Simulation summary

| Crystal | Symmetry | Case | Functional | Remark | Surface formation energy [J/m^2] |
|---|---|---|---|---|---|
| VMo4GeSi2 | I4/mcm | (101) surface, 6.5 Å film | HSE | doubtful: it includes the strain energy of another functional's geometry | 2.35 |
| Ca₂P₃Pd₂Pt₂ | I4̄m2 | (100) surface plane, 4.1 Å slab | r²SCAN | doubtful: it includes the strain energy of another functional's geometry | 1.30 |
| BiF₂Sr₂ | I4/mmm | (101) surface plane, 15.5 Å slab | PET-MAD-S 1.6 (machine-learned potential) | - | 0.66 |
| CoCuRu₂ | P6̄m2 | (112̄0) surface plane, 3.9 Å slab | HSE | doubtful: it includes the strain energy of another functional's geometry | 1.94 |
| Ba₅Mg | P4/mmm | (110) surface plane, 12.3 Å slab | r²SCAN | - | 0.33 |
| Ir₃Rh | I4/mmm | (100) surface plane, 5.7 Å slab | HSE | doubtful: it includes the strain energy of another functional's geometry | 3.22 |
| CaPt2GaSi | P4/nmm | (100) surface, 4.1 Å film | GGA-PBEsol | - | 1.17 |
| HfTiSi4 | Pmma | (100) surface, 9.0 Å film | r²SCAN | - | 1.61 |
| NiRh₈ | I4/mmm | (001) surface plane, 5.6 Å slab | r2SCAN+SOC | doubtful: it includes the strain energy of another functional's geometry | 2.53 |
| Y3RuGa3Ge2 | P-62m | (10-10) surface, 11.9 Å film | PET-OMAD-S (machine-learned potential) | - | 1.21 |
| AgSnY | P6₃mc | (101̄0) surface plane, 12.1 Å slab | WC | doubtful: it includes the strain energy of another functional's geometry | 1.51 |
| O₅Sc₂Sr₂ | C2/m | (110) surface plane, 7.7 Å slab | SevenNet-l3i5+D3(BJ) (machine-learned potential) | - | 1.26 |
| Co₃NiPt₃ | R3m | (112̄0) surface plane, 4.0 Å slab | r²SCAN | - | 2.12 |
| Au₃Ge₂Sn₂ | C2/m | (001) surface plane, 12.5 Å slab | HSE | doubtful: it includes the strain energy of another functional's geometry | 0.82 |
| CaPbO3 | Pnma | (100) surface, 8.9 Å film | MACE-MPA-0 (machine-learned potential) | - | 0.91 |
| YPdAs | Pnma | (100) surface, 3.5 Å film | r²SCAN | - | 1.32 |
| MgO₃V | Cmcm | (010) surface plane, 15.2 Å slab | r²SCAN | - | 0.88 |
| Nb2RhAu2 | Immm | (110) surface, 9.3 Å film | GGA-PBEsol | - | 1.87 |
| Y2InN | Cmcm | (001) surface, 12.0 Å film | LDA | doubtful: it includes the strain energy of another functional's geometry | 1.27 |
| TaNbC2 | I41/amd | (001) surface, 11.1 Å film | vdW-DF | doubtful: it includes the strain energy of another functional's geometry | 1.47 |
| Pb₃S₂Te₃Zn₂ | Cm | (010) surface plane, 4.1 Å slab | r2SCAN+rVV10 | doubtful: it includes the strain energy of another functional's geometry | 0.31 |
| B₄ReU | Cmmm | (010) surface plane, 9.3 Å slab | N12 | doubtful: it includes the strain energy of another functional's geometry | 3.18 |
| V3Ru | Fm-3m | (110) surface, 6.3 Å film | mBEEF | doubtful: it includes the strain energy of another functional's geometry | 2.99 |
| BaGe₂Pd | R3̄m | (112̄0) surface plane, 4.3 Å slab | PET-OMAD-S (machine-learned potential) | - | 0.79 |
| MgPb₂SSe₂ | Imm2 | (100) surface plane, 4.1 Å slab | r²SCAN | - | 0.28 |
| nickel monosilicide (NiSi) | P4/mmm | (101) surface plane, 10.1 Å slab | PET-OMat-S (machine-learned potential) | - | 0.68 |
| Co₄FePt | P6/mmm | (101̄0) surface plane, 3.5 Å slab | HSE | doubtful: it includes the strain energy of another functional's geometry | 1.76 |
| magnesium tetraboride (MgB₄) | Pnma | (001) surface plane, 3.7 Å slab | TPSS | doubtful: it includes the strain energy of another functional's geometry | 2.17 |
| Ni₄Pd | C2/m | (100) surface plane, 7.2 Å slab | GGA-PBEsol | - | 2.27 |
| MoNi₂Pt | I4̄m2 | (100) surface plane, 7.3 Å slab | GGA-PBEsol | - | 2.87 |
| NV₈ | P4₂/mnm | (100) surface plane, 12.9 Å slab | r2SCAN+rVV10 | - | 3.22 |
| lutetium oxyselenide (Lu₂O₂Se) | P3̄m1 | (112̄0) surface plane, 7.4 Å slab | HSE | - | 1.13 |